CaRhIrO₆ (calcium rhodium iridium oxide) [P3̄1c, No. 163] by r²SCAN => incompressibility 110 GPa